Crystal  Space group  Theory  D_calc [g/cm^3]  Formation energy with respect to competing phases [meV/atom]  Cohesive energy (E_coh) [eV atom⁻¹]  Density of states at the Fermi level [per eV per atom]
FeIr2Be  #225  r²SCAN  15.19  22  6.05  0.35